Computed values

Q: What does r2SCAN ΔSCF give for V_{Y} in cubic Y2O3 (space group Ia-3) (charge -3, on the Y site with 6 O at 2.28 Å, atom: Y with 6 O at 2.14 to 2.42 Å, 3.5 Å from the defect) (remark: such values missed their lab check, which had only other elements)?
A: The core-level Y 3d binding-energy shift (relative to the same site in the perfect crystal) is -1.03 eV, the core-level Y 3d binding-energy shift (relative to the mean over Y's sites in the perfect crystal) is -1.06 eV, the initial-state part of the Y 3d shift (relative to the same site in the perfect crystal) is -1.02 eV and the final-state (screening) part of the Y 3d shift (relative to the same site in the perfect crystal) is -0.01 eV.